{"formula": "BiB3O6", "sg": "P-1", "xc": "G0W0 from r2SCAN (with r2SCAN's spin-orbit coupling added)", "calculated lowest direct G₀W₀ quasiparticle gap including SOC [eV]": 6.30, "calculated Eg,dir − Eg (G0W0+SOC) [eV]": 0.06}
{"formula": "tetragonal K4O(SO4)", "sg": "I-4", "xc": "G0W0 from r2SCAN (without spin-orbit coupling, for such light atoms)", "calculated lowest direct G₀W₀ quasiparticle gap including SOC [eV]": 3.95, "calculated Eg,dir − Eg (G0W0+SOC) [eV]": 0.00}
{"formula": "Bi4Si3O12", "sg": "I-43d", "xc": "G0W0 from r2SCAN (with r2SCAN's spin-orbit coupling added)", "calculated lowest direct G₀W₀ quasiparticle gap including SOC [eV]": 5.62, "calculated Eg,dir − Eg (G0W0+SOC) [eV]": 0.07}
{"formula": "cubic Bi2Si3O6(BO3)2", "sg": "I213", "xc": "G0W0 from r2SCAN (with r2SCAN's spin-orbit coupling added)", "calculated lowest direct G₀W₀ quasiparticle gap including SOC [eV]": 6.07, "calculated Eg,dir − Eg (G0W0+SOC) [eV]": 0.04}
{"formula": "trigonal Mg2Zn5Ge4TeO18", "sg": "P3", "xc": "G0W0 from r2SCAN (with r2SCAN's spin-orbit coupling added)", "calculated lowest direct G₀W₀ quasiparticle gap including SOC [eV]": 5.02, "calculated Eg,dir − Eg (G0W0+SOC) [eV]": 0.12}